| Crystal | Symmetry | Case | Functional | Remark | Result |
|---|---|---|---|---|---|
| LaRu₂Zn₂C | P4/mmm | N-for-C substitution, substituted fraction x = 1/4 | MACE-MPA-0 (machine-learned potential) | - | substitution energy -0.52 eV |
| Cd₇ZnSe₅Te₃ | P3m1 | - | r²SCAN | - | lattice constant a 4.406 Å; lattice constant c 28.93 Å |
| Sn₃PtS₈ | R3̄m | neutral Sn-on-S antisite (next to 1 Pt and 2 Sn), 24-atom supercell | r2SCAN50 | - | computed widest gap near the Fermi level 2.005 eV; computed gap between filled and empty levels 2.005 eV |
| La5Sb3Br | P63/mcm | neutral Sb-on-Br antisite, 36-atom cell, from the pure elements | optB88-vdW | doubtful: it includes the strain energy of another functional's geometry | defect formation energy 2.11 eV |
| Co2PtCu4 | P1 | - | MACE-MPA-0 (machine-learned potential) | - | transverse speed of sound in a polycrystal 2.372 km/s; elastic Debye temperature 343.1 K |
| ZrTiSn | P6̄2m | (101̄0) surface plane, 12.9 Å slab | r²SCAN | - | mean distance to the nearest neighbour 2.828 Å; distance between the film's outermost nuclei 11.23 Å; shortest distance between two atoms 2.706 Å |
| Fr₂Tl₃I₅ | C2/m | (010) surface plane, 10.1 Å slab | HSE | - | surface energy 0.10 J/m2 |
| Ta5W | Cmmm | - | EAM (force field) | - | volume 17.6 Å³/atom |